Calculated properties

When a F atom occupying an O lattice site (F_O) in theta-Al₂O₃ (charge 0, spin 1/2, on the O site with 3 Al at a mean 1.79 Å, about Cs symmetry, nucleus: Al with 3 O at 1.75 to 1.81 Å and 1 F at 1.97 Å, with the most spin, mean of 2 alike) is calculated with r2SCAN on HSE06 geometries (remark: this charge is never the stable one), the aluminum-27 nuclear quadrupole coupling eQV_zz/h is 16.3 MHz and the ∫(ρ↑ − ρ↓) dV over the atom's Voronoi cell is 0.284 electrons.

We ran DD-PBE0 on HSE06 geometries on a vacant N site paired with the H interstitial (Va_N–Hᵢ) in wurtzite AlN (charge -1, spin 1/2, about C1 symmetry, nucleus: Al with 4 N at 1.87 to 1.89 Å, 3.08 Å from the atom with the most spin) and found that its aluminum-27 nuclear quadrupole coupling eQV_zz/h is 0.91 MHz and its ∫(ρ↑ − ρ↓) dV over the atom's Voronoi cell is 0.009 electrons.

We ran PBEsol on HSE06 geometries on an Al atom occupying a Ga lattice site paired with a vacant Zn site (Al_Ga–Va_Zn) in indium gallium zinc oxide InGaZnO₄ (P2/m) (Ga and Zn ordered in rows, charge -1, spin 1/2, about C1 symmetry, nucleus: Al with 5 O at 1.81 to 1.99 Å, part of the defect, 3.98 Å from the atom with the most spin) (remark: this charge is never the stable one) and found that its aluminum-27 nuclear quadrupole coupling eQV_zz/h is 1.84 MHz and its ∫(ρ↑ − ρ↓) dV over the atom's Voronoi cell is 0.000 electrons.